First-principles data

tetragonal In1 Na1 S2 [P4̄m2, No. 115] by HSE06 hybrid DFT → ΔHf -0.97 eV/atom
orthorhombic Au5 Cu1 Se3 [Pnma, No. 62] by r²SCAN+rVV10 → magnetic moment 0.00 μB per atom
ScCr6IrTe12 [P-31m] by r2SCAN meta-GGA → crystal density 6.73 g/cm³, E_hull (compound itself excluded from the hull) 49 meV per atom, cohesive energy 3.48 eV/atom, electronic DOS g(EF) 0.36 per eV per atom
monoclinic Ag1 Li2 O4 Si1 [C2/c, No. 15] by HSE06 hybrid DFT → calculated minimum direct band gap 2.14 eV, crystal density 4.00 g/cm³, E_hull (compound itself excluded from the hull) 59 meV per atom
monoclinic Ba1 Mg1 Te3 [P2₁/c, No. 14] by r2SCAN meta-GGA → ΔHf -1.20 eV/atom
tetragonal Cr1 O4 Sb1 [I4₁md, No. 109] by r²SCAN+U → magnetic moment 0.00 μB per atom
CuCrZrS4 [P4122] by r2SCAN meta-GGA → volume per atom 18.8 Å³/atom
orthorhombic Gd3 Ni2 Pb1 [Pmmn, No. 59] by r2SCAN meta-GGA → crystal density 9.24 g/cm³, E_hull (compound itself excluded from the hull) 81 meV per atom, cohesive energy 4.44 eV/atom, electronic DOS g(EF) 0.54 per eV per atom
monoclinic K1 S6 Sb3 [C2/c, No. 15] by r2SCAN meta-GGA → crystal density 3.75 g/cm³, cohesive energy 3.08 eV/atom
orthorhombic Fe3 Ga1 O6 [Pna2₁, No. 33] by r²SCAN+U → magnetic moment 0.50 μB per atom
orthorhombic Cu2 In2 O5 [Pna2₁, No. 33] by a study of an altermagnet's splitting in HSE06 (with r²SCAN's k-mesh correction) (remark: from a coarse k-mesh) → HSE06 mean altermagnetic band splitting 0.004 eV
monoclinic Bi1 In5 Se1 [P2₁/m, No. 11] by r²SCAN+rVV10 → crystal density 7.20 g/cm³, E_hull (compound itself excluded from the hull) 48 meV per atom, cohesive energy 2.79 eV/atom, electronic DOS g(EF) 0.34 per eV per atom